Within r2SCAN, AgCu8 (P-31m) is found to have a lattice constant a of 4.481 Å, a lattice constant c of 6.296 Å, a density of 9.346 g/cm³, a mean distance to the nearest neighbour of 2.517 Å, a shortest distance from Ag to its first shell of neighbours of 2.587 Å and a longest distance from Ag to its first shell of neighbours of 2.623 Å.